Simulation summary

Calculations on a shorted capacitor of polar (Pca21) Hf0.5Zr0.5O2 (001) between O-ended IrO2(100) electrodes (10 cation planes thick, ordered alloy, rutile IrO2 strained to fit the film, abrupt single-domain model, polarization counted from cubic fluorite, planes counted from the interface that the polarization points away from) with r2SCAN+rVV10 (remark: not checked against measurements; the film became distorted at an interface) yield an average Bader charge of the cations in cation plane 7 of 2.67 e, an average Bader charge of the cations in cation plane 8 of 2.67 e, an average Bader charge of the cations in cation plane 9 of 2.66 e and an average Bader charge of the cations in cation plane 10 of 2.63 e. With r2SCAN+rVV10, we obtain for wurtzite AlN(0001) sandwiched between short-circuited Ru(0001) electrodes (8 cation planes thick, hcp Ru strained to fit the film, abrupt single-domain model, with 1/3 N removed for each outermost cation at its top interface, polarized toward the top interface, planes counted from the interface that the polarization points away from) (remark: not checked against measurements) an average Bader charge of the cations in cation plane 7 of 2.38 e and an average Bader charge of the cations in cation plane 8 of 2.09 e.